[r2SCAN with the gap of HSE06, with independent particles] Ca3Al4O9 (Cmm2): imaginary part of the film's refractive index at 193 nm = 0.06, optical constant n of the film at a wavelength of 193 nm = 1.97